Calculated properties

Task: estimate the r²SCAN result for Pd6SiAs (Pmc21).
Answer: mass density 10.19 g cm⁻³, decomposition energy (negative if stable) 10 meV/atom, atomization energy per atom 4.49 eV per atom and DOS at the Fermi level 0.39 per eV per atom

Q: What does r2SCAN+rVV10 give for BaIn₂Te₄ (#82)?
A: The mass density is 5.42 g cm⁻³ and the atomization energy per atom is 3.41 eV per atom.

Q: What does r2SCAN+rVV10 give for K₅(CN₂)₂Br (#139)?
A: The mass density is 2.51 g cm⁻³, the decomposition energy (negative if stable) is 22 meV/atom and the atomization energy per atom is 4.23 eV per atom.

Q: What does r²SCAN give for Nb₇In₂C₆ (#164)?
A: The mass density is 7.92 g cm⁻³, the atomization energy per atom is 6.94 eV per atom and the DOS at the Fermi level is 0.259 per eV per atom.

Q: What does r2SCAN+D4 give for NbTe₂ (#160)?
A: The mass density is 6.86 g cm⁻³, the decomposition energy (negative if stable) is -52 meV/atom and the DOS at the Fermi level is 0.36 per eV per atom.
Measurements on NbTe2 (hexagonal) find a density of 7.6 g/cm³ (298 K).

Q: What does r²SCAN give for zircon-type HfSiO₄?
A: The mass density is 6.97 g cm⁻³ and the atomization energy per atom is 7.19 eV per atom.
Experiment gives HfSiO4 (I41/amd) a density of 7 g/cm³ (hafnon, zircon type).

Q: What does r²SCAN give for Ti₃OsSi₃ (#63)?
A: The mass density is 6.69 g cm⁻³, the atomization energy per atom is 5.88 eV per atom and the DOS at the Fermi level is 0.576 per eV per atom.

Task: estimate the r²SCAN result for HgTi2O5 (Cmcm).
Answer: mass density 6.14 g cm⁻³, decomposition energy (negative if stable) 101 meV/atom and atomization energy per atom 5.50 eV per atom

Task: estimate the r2SCAN+rVV10 result for PtAg₂ (#63).
Answer: mass density 14.01 g cm⁻³, decomposition energy (negative if stable) 58 meV/atom and DOS at the Fermi level 0.27 per eV per atom

Task: estimate the r2SCAN+rVV10 result for RaBaCuScO₃Te (#129).
Answer: mass density 6.90 g cm⁻³, decomposition energy (negative if stable) 45 meV/atom and atomization energy per atom 5.50 eV per atom

Q: What does r²SCAN give for Co₅Ga₄Bi₂ (#12)?
A: The mass density is 9.40 g cm⁻³, the decomposition energy (negative if stable) is 103 meV/atom, the atomization energy per atom is 3.63 eV per atom and the DOS at the Fermi level is 0.43 per eV per atom.

Task: estimate the r²SCAN result for Ni₁₆Be₈Si₈H (#71) (no spin).
Answer: mass density 6.48 g cm⁻³, atomization energy per atom 4.84 eV per atom and DOS at the Fermi level 0.368 per eV per atom

Task: estimate the r²SCAN result for KCu₂SiS₄ (#57).
Answer: mass density 2.84 g cm⁻³, decomposition energy (negative if stable) 63 meV/atom and atomization energy per atom 3.87 eV per atom

Q: What does DFT-LDA give for Sc₃HfC₂ (#164)?
A: The mass density is 5.80 g cm⁻³, the decomposition energy (negative if stable) is 32 meV/atom and the DOS at the Fermi level is 0.74 per eV per atom.

Q: What does r2SCAN+rVV10 give for Rb₃Au (#63)?
A: The mass density is 3.51 g cm⁻³, the decomposition energy (negative if stable) is 27 meV/atom, the atomization energy per atom is 1.69 eV per atom and the DOS at the Fermi level is 0.44 per eV per atom.

Task: estimate the r²SCAN result for o-Zr₃N₄.
Answer: mass density 6.30 g cm⁻³, decomposition energy (negative if stable) -28 meV/atom and atomization energy per atom 6.98 eV per atom
Measurements on Zr3N4 (cubic (c-Zr3N4), I-43d) find a density of 7.15 g/cm³.

Task: estimate the r²SCAN result for TiNbC (#156).
Answer: mass density 6.22 g cm⁻³, decomposition energy (negative if stable) 69 meV/atom, atomization energy per atom 6.87 eV per atom and DOS at the Fermi level 0.55 per eV per atom

Task: estimate the r²SCAN result for NdAlO₃ (#74).
Answer: mass density 6.87 g cm⁻³ and decomposition energy (negative if stable) -74 meV/atom
As measured, NdAlO3 (R-3c) has a density of 7030 kg/m³.

Task: estimate the r²SCAN result for TiNi6Pt4ZnAl8 (P4/mmm).
Answer: mass density 9.44 g cm⁻³, decomposition energy (negative if stable) 36 meV/atom, atomization energy per atom 5.05 eV per atom and DOS at the Fermi level 0.40 per eV per atom

Task: estimate the r²SCAN result for TlAg₆V₅F₃₆ (#12).
Answer: mass density 4.04 g cm⁻³, decomposition energy (negative if stable) 29 meV/atom and atomization energy per atom 3.92 eV per atom

Task: estimate the r²SCAN result for Ga2Nb5N4 (P-6m2) (no spin).
Answer: mass density 7.84 g cm⁻³, atomization energy per atom 6.16 eV per atom and DOS at the Fermi level 0.228 per eV per atom

Q: What does r²SCAN give for Ni₉Pt₇ (#166)?
A: The mass density is 15.04 g cm⁻³, the decomposition energy (negative if stable) is 39 meV/atom, the atomization energy per atom is 5.18 eV per atom and the DOS at the Fermi level is 0.75 per eV per atom.

Task: estimate the r²SCAN result for ZnBe3Se3S (Pmn21).
Answer: mass density 4.23 g cm⁻³, decomposition energy (negative if stable) 34 meV/atom and atomization energy per atom 3.88 eV per atom

Task: estimate the r²SCAN result for CuP15 (P21/c) (no spin).
Answer: mass density 2.34 g cm⁻³ and atomization energy per atom 3.47 eV per atom